Computed values

r²SCAN run on RhZrMg2 (P4mm) finished: plasma frequency = 3.61 eV, rms Fermi velocity = 4.00 ×10⁵ m/s, resistivity times mean free path = 16.0 ×10⁻¹⁶ Ω m², lowest plasma frequency = 3.06 eV, highest plasma frequency = 3.86 eV, resistivity times mean free path along best axis = 13.7 ×10⁻¹⁶ Ω m²
r²SCAN run on Y6Co2Ga (Immm) finished: log moment slope with log volume = 3.30, hydrostatic bulk modulus = 52.9 GPa
r²SCAN run on Sn6Ru4Mg (I-42m) finished: wavelength (dip in reflectance) = 620 nm, reflectance (dip in reflectance) = 40 %
r²SCAN run on Hf5O2N5 (Cm) finished: reflectance (450 nm) = 20 %, reflectance (550 nm) = 21 %, reflectance (633 nm) = 21 %, reflectance (650 nm) = 21 %
r2SCAN+rVV10 run on C12H20N10O6Zn (P-1) finished: bulk over shear modulus = 3.33, longitudinal sound speed = 4.48 km/s, transverse sound speed = 2.08 km/s, mean sound speed = 2.34 km/s, Debye temperature = 332 K, minimum lattice thermal conductivity = 1.1 W/(m K)
r2SCAN+rVV10 shifted to the HSE06 gap run on SrBi2O7B2 (P63/m) finished: refractive index at long wavelengths = 2.12, electronic permittivity = 4.48, refractive index at 589 nm = 2.19, birefringence at long wavelengths = 0.079, birefringence at 589 nm = 0.096, Abbe number = 21
r²SCAN run on MgZrIn2 (I4/mmm) finished: resistivity times mean free path along worst axis = 34.7 ×10⁻¹⁶ Ω m²
r2SCAN+rVV10 run on ScTe4 (P4/mcc) finished: mean Bader charge (Sc) = 1.63 e, mean Bader charge (Te) = -0.41 e